The ligand transfer F* + SiCl2(CH3)2 → Cl* + SiFCl(CH3)2, which hands Cl to a top Al atom (originally bonded to 2 O and 2 F) on F-covered amorphous Al2O3 (7.2 F atoms/nm²) (1.11 nm² cell) was studied in r2SCAN+rVV10 (remark: not checked against measurements; one patch of a glass that a learned potential made; the surface is metastable, as it has a lower form), where its adsorption energy before reaction (negative if bound) equals -0.76 eV, its reaction energy (from the separated reactants to the separated products) equals -0.24 eV, its reaction energy (from the separated reactants to the adsorbed products, before desorption) equals -0.92 eV and its desorption energy of the gaseous product equals 0.68 eV.
Within rev-vdW-DF2//r2SCAN+rVV10, the etch step (*O)3SiF + HF(g) → (*O)2SiF2 + *OH (HF breaking the Si-O back bond, with a neighbouring group of the surface as the proton's relay) on a-SiO2, surface OH number density = 4.1 per nm² (at a site where one Si atom starts bonded to F at 1.58, O at 1.60, O at 1.61, O at 1.63 Å, 1.45 nm² cell) (remark: not checked against measurements; one patch of a glass that a learned potential made; one site of one small amorphous model; the reference surface relaxed to a lower form; the surface is metastable, as it has a lower form) is found to have an adsorption energy before reaction (negative if bound) of -0.53 eV and a reaction energy (from the separated reactants to the product) of -1.33 eV.
Within rev-vdW-DF2//r2SCAN+rVV10, the reaction AsH2C(CH3)3(g) → AsHC(CH3)3* + H* (dissociative adsorption) at the two atoms of one dimer (bare Ge and bare Ge) on Si(001)-(2×1):H surface, apart from the reacting sites (2.36 nm² cell) (remark: not checked against measurements) is found to have an adsorption energy before reaction (negative if bound) of -1.09 eV and a reaction energy (from the separated reactants to the product) of -1.83 eV.
Within HSE06-D3(BJ)//r2SCAN+rVV10, the ligand transfer F* + TiCl4 → Cl* + TiFCl3, which hands Cl to a top La atom (originally bonded to 9 F) on LaF3(0001) (1.33 nm² cell) (remark: not checked against measurements) is found to have an adsorption energy before reaction (negative if bound) of -1.43 eV.
Within HSE06-D3(BJ)//r2SCAN+rVV10 with a CCSD(T) cluster correction, the etch step (*Si)2(*SiCl)SiCl + H(g) → (*Si)2SiHCl + *SiCl• (H• breaking the Si-Si dimer bond) on Si(100)-(2×1), with one Cl on each dimer atom (1.18 nm² cell) (remark: not checked against measurements) is found to have an adsorption energy before reaction (negative if bound) of -0.01 eV and a reaction energy (from the separated reactants to the product) of -1.23 eV.
Within r2SCAN+rVV10, the reaction N-SiH(NMe2)2* + NH3 → N-SiH(NH2)(NMe2)* + HNMe2 (co-reactant's ligand exchange; following N-H* + SiH(NMe2)3 → N-SiH(NMe2)2* + HNMe2; the grafted Si is bonded to one NH of the surface) on β-Si3N4(0001) with 6.0 NH2 and 6.0 NH per nm² (1.50 nm² cell) (remark: not checked against measurements) is found to have an adsorption energy before reaction (negative if bound) of -0.40 eV, a reaction energy (from the separated reactants to the separated products) of 0.13 eV, a reaction energy (from the separated reactants to the separated products, at the best site found) of 0.08 eV, a reaction energy (from the separated reactants to the adsorbed products, before desorption) of -0.22 eV and a desorption energy of the gaseous product of 0.35 eV.
Within HSE06-D3(BJ)//r2SCAN+rVV10, the reaction Si2H6(g) → Si2H5* + H* (dissociative adsorption) at the two atoms of one dimer (bare Ge and bare Ge) on Ge(001)-(2×1):Cl surface, apart from the reacting sites (2.56 nm² cell) (remark: not checked against measurements) is found to have an adsorption energy before reaction (negative if bound) of -1.09 eV and a reaction energy (from the separated reactants to the product) of -1.93 eV.
The etch step *Ru + *OH + HBr(g) → *Ru-Br + H2O(g) (HBr turning OH into H2O; once the site has reacted with 1 HBr) on Ru(0001), with a quarter layer of O in hcp hollows (2×2) (1.01 nm² cell) was studied in rev-vdW-DF2//r2SCAN+rVV10 (remark: not checked against measurements; the reference surface relaxed to a lower form), where its adsorption energy before reaction (negative if bound) equals -0.19 eV, its reaction energy (from the separated reactants to the separated products, at the best site found) equals -1.57 eV and its reaction energy (from the separated reactants to the adsorbed products, before desorption) equals -1.53 eV.
Within r2SCAN+rVV10, the etch step NF3(g) → 2 F (each on 1 Hf) + NF (on 1 O) (NF3 breaking its N-F bond) on adsorbate-free amorphous HfO2 (1.19 nm² cell) (remark: not checked against measurements; one patch of a glass that a learned potential made) is found to have an adsorption energy before reaction (negative if bound) of -0.60 eV and a reaction energy (from the separated reactants to the product) of -5.05 eV.
The reaction BH3(g) → BH2* + H* (dissociative adsorption; BH2 goes to the Ge atom and H to the Sn atom) at neighbouring atoms of two dimers in one row (bare Ge and bare Sn) on 2×1 reconstruction of the clean Ge(001) surface (2.56 nm² cell) was studied in RPBE//r2SCAN+rVV10 (remark: not checked against measurements), where its adsorption energy before reaction (negative if bound) equals -0.88 eV, its reaction energy (from the separated reactants to the product) equals -0.11 eV and its reaction energy (from the separated reactants to the product, at the best site found) equals -0.68 eV.
The reaction O-GaEt2* + H2O → O-GaEt(OH)* + C2H6 (co-reactant's ligand exchange; following O-H* + GaEt3 → O-GaEt2* + C2H6; the grafted Ga is bonded to one O and one OH of the surface) on wurtzite-phase ZnO(0001) ALD starting surface with 5.6 bridging hydroxyls (OH) per nm² (1.08 nm² cell) was studied in rev-vdW-DF2//r2SCAN+rVV10 (remark: not checked against measurements; the polar slab has an unscreened field), where its adsorption energy before reaction (negative if bound) equals -1.31 eV, its reaction energy (from the separated reactants to the separated products) equals -1.06 eV, its reaction energy (from the separated reactants to the separated products, at the best site found) equals -1.18 eV, its reaction energy (from the separated reactants to the adsorbed products, before desorption) equals -1.28 eV and its desorption energy of the gaseous product equals 0.23 eV.
Within RPBE//r2SCAN+rVV10, the reaction Ru(EtCp)2 → C14H17Ru* + H* (dissociative adsorption) on Ir(111), with a quarter layer of O in fcc hollows (2×2) (1.02 nm² cell) (remark: not checked against measurements) is found to have an adsorption energy before reaction (negative if bound) of 0.48 eV, a reaction energy (from the separated reactants to the product) of 1.20 eV and a reaction energy (from the separated reactants to the product, at the best site found) of 1.04 eV.
Within RPBE//r2SCAN+rVV10, the reaction HfCl4 → HfCl3* + Cl* (dissociative adsorption) on clean molybdenum (110) surface (1.12 nm² cell) (remark: not checked against measurements) is found to have an adsorption energy before reaction (negative if bound) of -0.99 eV, a reaction energy (from the separated reactants to the product) of -0.92 eV and a reaction energy (from the separated reactants to the product, at the best site found) of -1.31 eV.
The reaction H2(g) + Cl* → H* + HCl(g) (exchange with a surface group; the two bonds swap partners) at a surface C atom at a step's edge on stepped 4H-SiC(0001) surface with bilayer steps, H-terminated except at the reaction site (a neighbouring C bears H, 2.62 nm² cell) was studied in r2SCAN+rVV10 (remark: not checked against measurements), where its adsorption energy before reaction (negative if bound) equals -0.05 eV.
Within r2SCAN+rVV10, the reaction BH3(g) → BH2* + H* (dissociative adsorption) at the two atoms of one dimer (bare Si and bare Si) on clean Si(001)-2×1, with one Sn atom just under the site (2.36 nm² cell) (remark: not checked against measurements) is found to have an adsorption energy before reaction (negative if bound) of -2.17 eV and a reaction energy (from the separated reactants to the product) of -2.13 eV.
The etch step COF2(g) → COF (on 1 O and 1 Ti) + F (on 1 Ti) (COF2 breaking its C-F bond) on bare anatase TiO2(101) (1.16 nm² cell) was studied in r2SCAN+rVV10 (remark: not checked against measurements), where its adsorption energy before reaction (negative if bound) equals -0.69 eV and its reaction energy (from the separated reactants to the product) equals -1.75 eV.